Calculations on Sb2SeSI2 in Pmc21 with PBE+D3 yield a formation energy of -0.47 eV atom⁻¹.